Calculated properties

Task: estimate the transition-state theory on optB88-vdW//r2SCAN+rVV10 result for the reaction Ru(dmbd)(CO)3 → Ru(CO)3* + dmbd* (Ru(dmbd)(CO)3 = tricarbonyl(2,3-dimethylbutadiene)ruthenium) at a full inhibitor layer of trimethoxy(propyl)silane (bound by Si(nPr)(OMe)3 → SiC5H13O2* + CH3O*; 1.7 per nm²), less one molecule per cell, on clean (100) surface of TiN (supercell area 1.78 nm², p_gas = 10 Pa) (remark: not checked against measurements; an unconfirmed saddle; its electronic state is in doubt; with estimated vibrations).
Answer: log10 of the reverse rate constant in s⁻¹ (250 °C) -3.4